Computed values

DFT-r2SCAN gives SrCa4Sn15 (P4/mmm) a states at Fermi level with spin-orbit coupling of 0.24 per eV per atom.